| compound | space group | system | method | surface energy [J/m2] |
|---|---|---|---|---|
| Ta2Ge | I4/mcm | (101) surface, 4.0 Å film | r²SCAN+D3(BJ) | 2.41 |